Within hybrid DFT (HSE06), Cs2Pb2IBr5 (space group I4/mmm, tetragonal) (remark: doubtful: it includes the strain energy of another functional's geometry) is found to have an energy relative to the composition-weighted average of CsPbBr3 and CsPbI3 in their Pm-3m forms of 3.480 meV atom⁻¹.

Within DFT-LDA, CsPbIBr2 (space group P4/mmm) (remark: doubtful: it includes the strain energy of another functional's geometry) is found to have an energy relative to the composition-weighted average of CsPbBr3 and CsPbI3 in their Pm-3m forms of 3.715 meV atom⁻¹.